With r2SCAN ΔSCF on r2SCAN+rVV10 geometries, we obtain for a surface Hf atom (bonded to 6 O, and to N of the adsorbate; 1.4 Å below the adsorbate-free surface's top heavy atom; one of 2 alike) beside intact adsorbed N2H4 on clean monoclinic HfO2(-111) surface (adsorbate coverage of 0.76 per nm²) (remark: its lab check passed, but had no case like this; its calibration, in a metal, may not carry over; less sure for a transition metal in a compound) a core-level Hf 4f7/2 binding energy (from the vacuum level of the adsorbate-free surface, calibrated to one measured line) of 21.66 eV.

Calculations on a Hf atom (in Cl3H2HfO3Sn; bonded to 2 O and 3 Cl) of the adsorbed product of the step Sn-O-H* + HfCl4 → Sn-O-HfCl3* + HCl (earlier: SnCl4 binds at O-H and loses Cl as HCl, then H2O replaces the grafted group's Cl with OH, releasing HCl (three times)) on α-cristobalite SiO2(101) surface with 4.9 single silanol groups per nm² (adsorbate coverage of 0.61 per nm²) with PBEsol ΔSCF on r2SCAN+rVV10 geometries (remark: its lab check passed, but had no case like this; its calibration, in a metal, may not carry over; the product may have lower forms; less sure for a transition metal in a compound) yield a core-level Hf 4f7/2 binding energy (from the vacuum level of the adsorbate-free surface, calibrated to one measured line) of 22.70 eV.